Computed values

According to rVV10, Nb₂S₅SeW (Cm) (remark: doubtful: the cell and its end members may not have kept one structure) has an energy of mixing ΔE_mix (reference states: Nb₂WSe₆ and Nb₂WS₆, both in space group C2/m) of 2.125 meV atom⁻¹.